cubic indium sesquioxide, N interstitial, charge 0, C1 symmetry, atom: the defect's N, with 1 O and 3 In as neighbours | r2SCAN | single-atom (Einstein) wavenumber (stiffest axis, with all other atoms held): 849 cm-1 | single-atom (Einstein) wavenumber (middle axis, with all other atoms held): 588 cm-1 | single-atom (Einstein) wavenumber (softest axis, with all other atoms held): 337 cm-1
bare W(110) surface, reaction Hf(OiPr)4 → Hf(OiPr)3* + OiPr* (Hf(OiPr)4 = tetraisopropoxohafnium) at a full inhibitor layer of butanethiol (bound by BuSH → C4H9* + S* + ½ H2; 2.7 per nm²), 1.48 nm² cell | rev-vdW-DF2//r²SCAN+rVV10 (remark: not checked against measurements; the inhibitors move aside, over an unknown barrier) | reaction energy (from the separated reactants to the adsorbed products): -0.79 eV
monoclinic hafnium dioxide (P21/c), N interstitial paired with a Si atom occupying a Hf lattice site, charge +3, C1 symmetry, local vibrational mode: the 3rd highest of 4 | r2SCAN (remark: its lab check passed, but had no case like this; may lie within the host's longitudinal optical band) | isotope shift of the harmonic wavenumber (¹⁵N in place of ¹⁴N at the defect's N): -9.2 cm-1 | isotope shift of the harmonic wavenumber (³⁰Si in place of ²⁸Si at the defect's Si): -1.0 cm-1 | isotope shift of the harmonic wavenumber (¹⁸O in place of ¹⁶O at an O 1.38 Å from the defect's N): -11.0 cm-1
TiSi2 (Fddd), interstitial H, with a the shortest axis and c the longest | PBEsol + defect scattering theory (remark: not checked against measurements) | residual resistivity in the dilute limit (averaged over directions): 1.08 μΩ cm per at.%
bare Pt(111), one impact of a neutral 14.3 eV Xe atom, incident at 45° from the normal, on a line that passes 0.89 Å from Pt at the top and 1.11 Å from Pt at the top, slab at 0 K | r²SCAN molecular dynamics (remark: one trajectory, not a mean) | kinetic energy of the atoms that stay (at the run's end, after 309 fs): 2.86 eV | gain in potential energy (at the run's end, after 309 fs): 3.03 eV | energy carried off by the damping that stands for the surrounding solid (at the run's end, after 309 fs): 2.00 eV
clean (110) surface of molybdenum in comparison with amorphous SiO2 bearing 4.1 OH per square nanometer, initial uptake of triethylaluminium after the inhibitor aniline (100 Pa; a layer with a one-molecule gap in each cell wherever it stays), precursor at 10 Pa | transition-state theory on rev-vdW-DF2//r²SCAN+rVV10 (no better than guessing on published processes) (remark: this method missed its lab check on sticking probabilities; first steps on ideal surfaces, not a film's selectivity; one patch of a glass that a learned potential made; the limits are for a further step that takes 1 s or no time; the slab has a lower form; this approach missed its lab check on selectivity; uptake on Mo(110) may be too high) | lower limit of log10 of the uptake rate on Mo(110) over that on SiO2 (250 °C): -1.9 | lower limit of log10 of the uptake rate on Mo(110) over that on SiO2 (350 °C): -4.6 | upper limit of log10 of the uptake rate on Mo(110) over that on SiO2 (250 °C): 0.0 | upper limit of log10 of the uptake rate on Mo(110) over that on SiO2 (350 °C): 0.1
Al2O3(0001) (α phase, clean surface), ordered monolayer of the phosphonic acid C8H19O3P (R-PO(OH)2 → RPO3H* + H*, R = octyl, H* on a surface anion), 2.56 molecules per nm², 1 per cell | r²SCAN+rVV10 on rev-vdW-DF2 geometries (remark: this kind of calculation missed its lab check; such changes were mostly too negative; protons moved, so the layer isn't quite the equation's product; includes a rearrangement of the surface) | change in work function on coating (the step in the vacuum level, with no band bending): -0.30 eV
amorphous multicomponent oxide with In, Ga and Zn cations in a mole ratio of 2:1:2, O atom (bonded to 1 In, 2 Ga and 1 Zn at 1.86 to 2.24 Å), defect-free, quenched sample 2 | r²SCAN with semicore states (remark: such values missed their lab check; a learned potential made the glass) | quadrupole coupling C_Q of ¹⁷O: -3.38 MHz
tetragonal (P42/nmc) ZrO2 co-doped with 6.25 at.% Lu and 6.25 at.% Ta (cation basis), stress-free, one quasi-random Zr28Lu2Ta2O64 cell | r²SCAN+rVV10 (remark: not checked against measurements) | mean optical permittivity: 5.07
dissociative electron ionisation of isolated SiH(OH)2 (products: SiH(OH), OH⁺, 2 e⁻) | B2GP-PLYP-D3(BJ)//ωB97X-D3(BJ) (remark: not checked against measurements) | thermochemical threshold energy at 0 K: 16.91 eV
NH adsorbed on Si-terminated ZrSi2(021) (axes c < a < b) | rev-vdW-DF2 (remark: this method missed its lab check) | formation energy (against NH3(g) and H2(g)): -1.02 eV
amorphous InGaZnO4 of low density (5.53 g/cm³), O atom (neighbours Zn at 1.93 Å (which has 4 O), Zn at 1.97 Å (4 O), Zn at 2.00 Å (4 O), Zn at 2.01 Å (5 O); 3.9 Å from the defect) at an O vacancy holding one H (charge -1; as H on metal; the missing O was bonded to 1 In, 2 Ga and 1 Zn; nearest metals Ga at 1.8 Å, In at 2.5 Å, Ga at 2.5 Å, Zn at 2.7 Å and Zn at 2.9 Å) | r2SCAN (remark: such values missed their lab check; a learned potential made the glass; it may ionize in a larger cell; metals trap two of the electrons, and in HSE06 such forms are almost never as stable as charge +1; includes a lasting rearrangement of the glass; the sign means little, as η is near 1) | quadrupole coupling C_Q of ¹⁷O: -1.77 MHz | field-gradient asymmetry η: 0.84
CH2C(O)OH⁺ (rearranged) + H + 2e⁻ channel in the electron ionization of gas-phase AcOH, parent molecule: acetic acid | B2GP-PLYP-D3(BJ)//ωB97X-D3(BJ) (remark: this method's mean absolute error is over its lab check's limit) | thermochemical threshold energy at 0 K: 12.27 eV
GeO2(110) (rutile, fluorinated, 5.6 terminal F nm⁻² + 5.6 bridging F nm⁻²), surface Ge atom (bonded to F and 5 O; 1.7 Å below the surface's top heavy atom; one of 6 alike) | PBEsol ΔSCF on r²SCAN+rVV10 geometries (remark: its lab check passed, but had no case like this; a 3p hole stands in for the 3d one) | core-level Ge 3d5/2 binding energy (from the vacuum level, calibrated to one measured line): 39.33 eV | core-level Ge 3d5/2 binding-energy shift (relative to the substrate's own line): -0.11 eV
Ga⁻ + Cl channel of DEA to gaseous GaCl | CCSD(T)//ωB97X-D3(BJ) (remark: not checked against measurements; an atom's spin-orbit lowering may be too small) | thermochemical threshold energy at 0 K: 4.46 eV
CH3C(O)CHC(CH2)O* + O* -> CH2C(O)CHC(CH2)O* + OH* on Ru (0001) | r²SCAN+rVV10//rev-vdW-DF2 (remark: not checked against measurements) | reaction energy (each species adsorbed separately): 0.16 eV